First-principles data

At the LDA level, Cd4Mg2S3Se3 (P3m1, trigonal) shows a formation energy of -0.83 eV per atom.
According to HSE, ZnPtV6 (Pm-3, cubic) (remark: doubtful: it includes the strain energy of another functional's geometry) has a formation energy of -0.26 eV per atom.
At the HSE level, AuCaF5 (P-1, triclinic) shows a formation energy of -2.37 eV per atom.
According to MACE-MPA-0 (machine-learned potential), BaTaO3 (Pm-3m) has a formation energy of -3.00 eV per atom.
According to optB86b-vdW, In5GaN6 (P31m) (remark: doubtful: it includes the strain energy of another functional's geometry) has a formation energy of -0.12 eV per atom.
According to r²SCAN, Ta2PdS4Se2 (C2/m, monoclinic) (remark: doubtful: it includes the strain energy of another functional's geometry) has a formation energy of -0.93 eV per atom.
At the GGA-PBEsol level, Y3LuO8 (Cm) shows a formation energy of -3.05 eV per atom.
According to MACE-MPA-0 (machine-learned potential), InScLa2O (P4/mmm, tetragonal) has a formation energy of -1.47 eV per atom.
According to r²SCAN, sodium hexafluorotitanate (Na2TiF6) (P-62m, hexagonal) has a formation energy of -3.29 eV per atom.
According to PET-OMAD-S (machine-learned potential), SnV (I4/mmm, tetragonal) has a formation energy of -0.07 eV per atom.
At the LDA level, In2CuAsTe2 (I-4m2, tetragonal) shows a formation energy of -0.21 eV per atom.
According to r²SCAN, YBa (P-3m1, trigonal) has a formation energy of 0.18 eV per atom.